Simulation summary

Hafnium on the tantalum site in orthorhombic O5Ta2 (No. 55) (1 in 8) was studied in HSE (remark: doubtful), where its net spin magnetization integrated over the cell equals 0.000 μB and its largest atomic spin magnetic moment equals 0.126 μB.
Within r²SCAN, a neutral boron vacancy defect in hexagonal B2Re (54-atom cell, Re-rich) is found to have an E_form of 2.67 eV.
Within r²SCAN, Cl substituting for S (site 5 of 7) in W2Mo2S7Te (P3m1) (1 in 21) is found to have a calculated ε(lowest unoccupied) − ε(highest occupied) of 0.000 eV.
The (010) face of monoclinic ordered AlP0.75As0.25 (No. 8) (3.9 Å film) was studied in PET-MAD-S 1.6 (machine-learned potential), where its surface energy equals 0.75 J m-2.
Within PET-OMat-S (machine-learned potential), a neutral zinc vacancy defect in L21 GeNi2Zn (32-atom cell, from the pure elements) is found to have an E_form of 0.73 eV.
The (100) face of tetragonal ordered Ca0.5Sr0.5O2 (No. 97) (12.1 Å film) was studied in GGA-PBEsol, where its electron affinity equals 1.35 eV.
Within r²SCAN, the (110) surface of HfVO4 (I41md) (4.7 Å film) is found to have an electron affinity of 4.85 eV.
Antimony on the lead site in orthorhombic OPb (1 in 16) was studied in r2SCAN+rVV10, where its a-axis lattice constant equals 5.873 Å, its length of lattice vector b equals 5.480 Å, its cell parameter along the c axis equals 4.698 Å, its average bond length at the dopant site (4 nearest neighbors) equals 2.111 Å and its ΔV/V (per-atom volumes) equals -1.747 %.